transition-state theory on optB88-vdW//r2SCAN+rVV10 gives Mo(CO)6 adsorbed on a full inhibitor layer of 3-hexyne (bound by hexyne → C6H9* + ½ H2; 3.4 per nm²), less one molecule per cell, on clean W(110) (1.48 nm² surface unit cell, gas-phase pressure of 10 Pa) (remark: not checked against measurements; the adsorbed molecule has taken so much charge that it has all but reacted; with estimated vibrations) a log₁₀ of the equilibrium fractional surface coverage of the undissociated molecule at 250 °C, reactions excluded of 0.0. transition-state theory on optB88-vdW//r2SCAN+rVV10 gives (tert-butyl)(dimethylamino)dimethylsilane adsorbed on amorphous Si3N4 film surface with NH2 and NH site densities of 4.3 and 4.3 nm⁻², respectively (1.16 nm² surface unit cell, gas-phase pressure of 10 Pa) (remark: not checked against measurements; one patch of a glass that a learned potential made; the slab has a lower form) a log₁₀ of the equilibrium fractional surface coverage of the undissociated molecule at 250 °C, reactions excluded of -7.0. transition-state theory on HSE06-D3(BJ)//r2SCAN+rVV10 predicts that phenol adsorbed on amorphous SiO2 with 4.1 OH per nm² (1.45 nm² cell, gas at 10 Pa) (remark: not checked against measurements; one patch of a glass that a learned potential made; the reference surface relaxed to a lower form; the slab has a lower form) has a log₁₀ of the equilibrium fractional surface coverage of the undissociated molecule at 250 °C, reactions excluded of -2.9. transition-state theory on r2SCAN+rVV10 gives HfCl4 adsorbed on a full inhibitor layer of ethanethiol (bound by EtSH → C2H5S* + ½ H2; 6.3 per nm²), less one molecule per cell, on bare Ru(0001) (1.57 nm² cell, gas at 10 Pa) (remark: not checked against measurements; with estimated vibrations) a log₁₀ of the equilibrium fractional surface coverage of the undissociated molecule at 250 °C, reactions excluded of -10.4.